Calculated properties

distorted cubic TaN(100) without adsorbates, surface Ta atom (bonded to 5 N, and to Cl of the adsorbate; 0.5 Å below the adsorbate-free surface's top heavy atom) beside adsorbed atomic Cl, areal coverage of 0.65 per square nanometer | RPBE ΔSCF on r²SCAN+rVV10 geometries (remark: its lab check passed, but had no case like this; the thin slab distorts; the surface is metastable, as it has a lower form; the slab is probably too thin, so it may be 0.4 eV off; its calibration, in a metal, may not carry over) | Ta 4f7/2 binding energy (referenced to the Fermi level, calibrated to one measured line): 23.89 eV